First-principles data

[r²SCAN] 3C-SiC in F-43m, complex of a C antisite on the Si site and a C antisite on the Si site (C_Si–C_Si), 3C polytype, charge state +2, point group Cs (remark: the structure may be metastable in r2SCAN): smallest bond length r(C–C) in the defect center = 1.482 Å, mean distance from C to 3 C neighbours (for the defect's C with the longer distance to its nearest C) = 1.529 Å, net spin magnetic moment = 0 μ_B
[PBEsol at r²SCAN's lattice] cubic diamond (C), complex of a C interstitial and a C interstitial (C_i–C_i), defect charge -1, C1 point symmetry: smallest bond length r(C–C) in the defect center = 1.290 Å, C–C interatomic distance ranked 2nd shortest at the defect = 1.359 Å
[r²SCAN+rVV10] hydroxylated (0001) surface of α-Al2O3 with a bridging OH density of 15.3 nm⁻², C atom (in a molecule with no bond to the surface; bonded to 2 C and S) of intact adsorbed PhSH, θ = 0.73 nm⁻²: C–C bond length = 1.40 Å, C–S bond length = 1.77 Å, height z (z = 0 at the top heavy atom of the adsorbate-free surface) = 3.1 Å